r2SCAN+rVV10 predicts that ordered Sn0.25Si0.75 in Pmmn has a heat of formation of 0.10 eV per atom.
LDA gives RbCdYCl6 in P312 (remark: doubtful: it includes the strain energy of another functional's geometry) a heat of formation of -1.99 eV per atom.
LDA gives Tl3BiTe4 in I4/mmm a heat of formation of -0.19 eV per atom.
PBEsol gives Ga4PN3 in Pm-3m a heat of formation of 0.24 eV per atom.
PBEsol gives Nb3W3Mo3Mn2Fe in Imm2 a heat of formation of -0.02 eV per atom.
r2SCAN gives NaBeAs in P63/mmc a heat of formation of -0.54 eV per atom.
r2SCAN predicts that ordered Sn0.4Ge0.6 in C2/m has a heat of formation of 0.05 eV per atom.
r2SCAN+D3(BJ) gives MgCdZn3O5 in R3m a heat of formation of -1.76 eV per atom.
HSE06 gives BaMnPF in P4/nmm a heat of formation of -2.09 eV per atom.
rVV10 gives HfZrSe3Te in P3m1 a heat of formation of -1.17 eV per atom.
PBEsol gives ordered Cd0.8Zn0.2Te in R3m a heat of formation of -0.37 eV per atom.
PBEsol gives PbSn4Te5 in C2/m a heat of formation of -0.31 eV per atom.
r2SCAN gives BaAl2Se4 in I4/m a heat of formation of -1.47 eV per atom.
r2SCAN predicts that Ag2LiGaF6 in Fm-3m has a heat of formation of -2.30 eV per atom.
optB86b-vdW gives Pb2GeSiS8 in C2/m (remark: doubtful: it includes the strain energy of another functional's geometry) a heat of formation of -0.16 eV per atom.
HSE06 predicts that HgSnSe in P3m1 has a heat of formation of -0.22 eV per atom.
r2SCAN predicts that Ti3C2N in I4/mmm has a heat of formation of -1.39 eV per atom.
r2SCAN+D3(BJ) gives Ga2AlP2As in I-4m2 a heat of formation of -0.55 eV per atom.
MS2 gives Zr6AgP2 in P-62m (remark: doubtful: it includes the strain energy of another functional's geometry) a heat of formation of -0.69 eV per atom.
PET-OMat-S (machine-learned potential) gives NaCaP in F-43m a heat of formation of -0.83 eV per atom.
HSE06 gives Mg5Hg2S6Se in Imm2 a heat of formation of -1.18 eV per atom.
PBEsol gives LaAlGe in I4_1md a heat of formation of -0.74 eV per atom.
r2SCAN+D4 predicts that Cu2Al2SeSTe2 in C2 (remark: doubtful: it includes the strain energy of another functional's geometry) has a heat of formation of -0.60 eV per atom.
HSE06 predicts that Sr4Pd4Sb3As in Imm2 has a heat of formation of -1.06 eV per atom.